Formula & Space group & Case & Theory & Remark & Result \\
\hline
tetragonal CaMnO$_4$Sr & I4mm, tetragonal & neutral Ca$_{\mathrm{Mn}}$, pure-element reservoirs, 28-atom supercell & HSE06 & doubtful: it includes the strain energy of another functional's geometry & defect formation energy 4.74 eV \\
orthorhombic CuSbTe (010) surface & Pnma, orthorhombic & 8.6 Å slab & r2SCAN & - & E$_{surf}$ 0.40 J m-2 \\